1. amorphous In-Zn mixed oxide with a molar In-to-Zn ratio of 1:2, Zn atom (neighbours O at 1.96, 2.00, 2.03 and 2.04 Å; nearest metal Zn at 2.60 Å; 2.56 Å from the defect) at interstitial H (charge +1; as a hydroxyl; nearest metals Zn at 2.5 Å, Zn at 2.6 Å, Zn at 2.6 Å, Zn at 2.7 Å and Zn at 2.9 Å): HSE06 ΔSCF on r2SCAN geometries (remark: not checked against measurements; a learned potential made the glass; without the cell's charged background, about 0.2 eV higher per unit of positive charge) Zn 2p XPS binding energy shift vs. the mean over Zn atoms in the defect-free film 0.38 eV
2. amorphous In-Zn mixed oxide with a molar In-to-Zn ratio of 1:5, Zn atom (with a share of the trapped electrons; neighbours O at 2.05, 2.08 and 2.34 Å; H at 2.16 Å; nearest metal Zn at 2.52 Å; 1.7 Å from the defect) at an O vacancy holding one H (charge -1; as H on metal; the missing O was bonded to 1 In and 3 Zn; nearest metals Zn at 1.7 Å, Zn at 1.9 Å, In at 2.1 Å, Zn at 2.6 Å and Zn at 2.9 Å): LAK ΔSCF on r2SCAN geometries (remark: not checked against measurements; a learned potential made the glass; it may ionize in a larger cell; metals trap two of the electrons, and in HSE06 such forms are almost never as stable as charge +1; without the cell's charged background, about 0.2 eV higher per unit of positive charge) Zn 2p XPS binding energy shift vs. the mean over Zn atoms in the defect-free film -0.25 eV
3. amorphous Ga-Zn mixed oxide with a molar Ga-to-Zn ratio of 1:5, Zn atom (neighbours O at 1.92, 1.97 and 2.01 Å; H at 1.63 Å; nearest metal Zn at 2.93 Å; 1.63 Å from the defect) at an O vacancy holding one H (charge -1; as H on metal; the missing O was bonded to 4 Zn; nearest metals Zn at 1.9 Å, Zn at 2.0 Å, Zn at 2.1 Å, Zn at 2.2 Å and Zn at 3.4 Å): HSE06 ΔSCF on r2SCAN geometries (remark: not checked against measurements; a learned potential made the glass; it may ionize in a larger cell; metals trap two of the electrons, and in HSE06 such forms are almost never as stable as charge +1; without the cell's charged background, about 0.2 eV higher per unit of positive charge) Zn 2p XPS binding energy shift vs. the mean over Zn atoms in the defect-free film -0.27 eV
4. amorphous In-Ga-Zn oxide (In:Ga:Zn = 1:3:6), Zn atom (with a share of the trapped electrons; neighbours O at 1.98 and 2.07 Å; H at 1.69 Å; nearest metal Ga at 2.58 Å; 1.67 Å from the defect) at an O vacancy with one H 2.9 Å away (charge -1; as H on metal; the missing O was bonded to 1 Ga and 3 Zn; the metals nearest to the vacant site are Zn at 1.7 Å, Ga at 1.7 Å, Zn at 1.7 Å, Zn at 2.6 Å and Zn at 2.9 Å): LAK ΔSCF on r2SCAN geometries (remark: not checked against measurements; a learned potential made the glass; metals trap two of the electrons, and in HSE06 such forms are almost never as stable as charge +1; without the cell's charged background, about 0.2 eV higher per unit of positive charge) Zn 2p XPS binding energy shift vs. the mean over Zn atoms in the defect-free film 0.17 eV
5. amorphous In-Zn mixed oxide with a molar In-to-Zn ratio of 1:3, Zn atom (neighbours O at 1.94, 2.00 and 2.04 Å; H at 1.58 Å; nearest metal Zn at 2.95 Å; 1.58 Å from the defect) at interstitial H (charge -1; as H on metal; nearest metals Zn at 1.6 Å, In at 1.9 Å, Zn at 2.4 Å, Zn at 3.1 Å and Zn at 3.4 Å): HSE06 ΔSCF on r2SCAN geometries (remark: not checked against measurements; a learned potential made the glass; usually not the lowest form at this charge; without the cell's charged background, about 0.2 eV higher per unit of positive charge) Zn 2p XPS binding energy shift vs. the mean over Zn atoms in the defect-free film 0.09 eV